Computed values

LiScSeTe (P3m1) / DFT-r2SCAN / orientation-averaged phonon thermal conductivity at room temperature: 5.402 W/(m K) / κ_lat ⊥ c at room temperature: 7.148 W/(m K) / c-axis lattice thermal conductivity at room temperature: 1.910 W/(m K) / average lattice thermal conductivity of the isotopically pure crystal at room temperature: 5.513 W/(m K)